LAK on r2SCAN geometries run on non-crystalline Ga-Zn oxide of metal composition Ga:Zn = 5:1, O atom (bonded to 2 Ga and 1 Zn; 3.19 Å from the defect) at interstitial H (charge -1; as H on metal; nearest metals Ga at 1.7 Å, Ga at 1.8 Å, Ga at 2.8 Å, Ga at 3.0 Å and Ga at 3.6 Å) (remark: such values missed their lab check; a learned potential made the glass; usually not the lowest form at this charge; includes a lasting rearrangement of the glass) finished: nuclear quadrupole coupling constant C_Q of ¹⁷O = 4.80 MHz